amorphous InGaZnO4 of low density (5.53 g/cm³), O atom (bonded to 1 In, 1 Ga and 2 Zn; 3.31 Å from the defect) at an O vacancy holding two H (charge 0; as two H on metals; the missing O was bonded to 3 In and 1 Ga; nearest metals Ga at 1.9 Å, In at 2.3 Å, In at 2.4 Å, In at 2.8 Å and In at 3.6 Å)
functional: DFT (r2SCAN)
remark: not checked against measurements; a learned potential made the glass; includes a lasting rearrangement of the glass; with the core hole its sign may differ
O 1s binding energy shift in the initial-state approximation, relative to the O mean in the pristine film: -0.04 eV
initial-state O 1s core-level binding energy shift relative to the same atom in the defect-free structure: 0.09 eV